DFT results

Q: What does HSE06 give for the (001) surface of alumina (Al2O3) in P21/c, monoclinic (7.5 Å thick layer)?
A: The mean nearest-neighbour (NN) spacing is 1.733 Å, the z_max − z_min of the slab's atomic positions is 9.251 Å and the shortest interatomic distance is 1.698 Å.

Q: What does r2SCAN give for the (11-20) surface of LaZnAsN in R3m (5.9 Å film)?
A: The mean nearest-neighbour (NN) spacing is 2.108 Å, the z_max − z_min of the slab's atomic positions is 4.010 Å and the shortest interatomic distance is 1.858 Å.

Q: What does r²SCAN+D3(BJ) give for an ultrathin sheet of Fe1 Rh1 Se2 in P-4m2, tetragonal (thickness 1 layer)?
A: The mean nearest-neighbour (NN) spacing is 2.361 Å, the separation of the outermost nuclei along the surface normal is 2.813 Å and the a-axis lattice constant is 3.792 Å.

Q: What does PBEsol give for the (110) surface of Ti2MoMn3 in P4/mmm (4.2 Å film)?
A: The mean nearest-neighbour (NN) spacing is 2.399 Å, the z_max − z_min of the slab's atomic positions is 2.235 Å and the shortest interatomic distance is 2.361 Å.

Task: estimate the r2SCAN result for the (100) surface of HfZrAg in I4mm (8.0 Å film).
Answer: mean nearest-neighbour (NN) spacing 2.949 Å, z_max − z_min of the slab's atomic positions 6.364 Å and shortest interatomic distance 2.870 Å

Task: estimate the r2SCAN result for the (110) surface of Ca1 La5 in P4/mmm, tetragonal (10.3 Å thick layer).
Answer: mean nearest-neighbour (NN) spacing 3.602 Å, z_max − z_min of the slab's atomic positions 8.240 Å and shortest interatomic distance 3.523 Å

Q: What does HSE06 give for the (001) surface of Br5 In1 K4 in I4/m, tetragonal (13.1 Å thick layer)?
A: The mean nearest-neighbour (NN) spacing is 3.249 Å, the z_max − z_min of the slab's atomic positions is 10.20 Å and the shortest interatomic distance is 3.046 Å.

Q: What does r2SCAN give for the (001) surface of Al6 Au2 Pd1 in Immm, orthorhombic (6.3 Å thick layer)?
A: The mean nearest-neighbour (NN) spacing is 2.533 Å, the z_max − z_min of the slab's atomic positions is 4.072 Å and the shortest interatomic distance is 2.511 Å.

Q: What does r2SCAN give for the (001) surface of Cr1 V1 in Imma, orthorhombic (8.3 Å thick layer)?
A: The mean nearest-neighbour (NN) spacing is 2.432 Å, the z_max − z_min of the slab's atomic positions is 6.314 Å and the shortest interatomic distance is 2.384 Å.

Task: estimate the r2SCAN result for the (100) surface of Al6 Ti1 in C2/m, monoclinic (14.2 Å thick layer).
Answer: mean nearest-neighbour (NN) spacing 2.732 Å, z_max − z_min of the slab's atomic positions 13.05 Å and shortest interatomic distance 2.716 Å

Task: estimate the r2SCAN result for the (010) surface of hafnium germanate (HfGeO4) in Cmmm, orthorhombic (13.3 Å thick layer).
Answer: mean nearest-neighbour (NN) spacing 1.917 Å, z_max − z_min of the slab's atomic positions 12.62 Å and shortest interatomic distance 1.835 Å

Q: What does r2SCAN give for the (110) surface of ordered Hf0.5Zr0.5Ag in P4mm, tetragonal (7.3 Å thick layer)?
A: The mean nearest-neighbour (NN) spacing is 2.846 Å, the z_max − z_min of the slab's atomic positions is 5.003 Å and the shortest interatomic distance is 2.759 Å.

Q: What does r2SCAN give for the (110) surface of Ag1 Pd1 Zn2 in Fm-3m, cubic (8.7 Å thick layer)?
A: The mean nearest-neighbour (NN) spacing is 2.612 Å, the z_max − z_min of the slab's atomic positions is 6.696 Å and the shortest interatomic distance is 2.544 Å.

Task: estimate the r2SCAN result for the (101) surface of Ag1 Cu1 Ga4 in P4/mmm, tetragonal (3.4 Å thick layer).
Answer: mean nearest-neighbour (NN) spacing 2.425 Å, z_max − z_min of the slab's atomic positions 1.124 Å and shortest interatomic distance 2.407 Å

Task: estimate the PBEsol result for the (110) surface of Br6 Li2 U1 in C2/m, monoclinic (11.4 Å thick layer).
Answer: mean nearest-neighbour (NN) spacing 2.640 Å, z_max − z_min of the slab's atomic positions 10.02 Å and shortest interatomic distance 2.570 Å

Q: What does HSE06 give for the (001) surface of Mg4 O5 V1 in I4/m, tetragonal (6.4 Å thick layer) (remark: not the ground state)?
A: The mean nearest-neighbour (NN) spacing is 2.086 Å, the z_max − z_min of the slab's atomic positions is 4.331 Å and the shortest interatomic distance is 2.073 Å.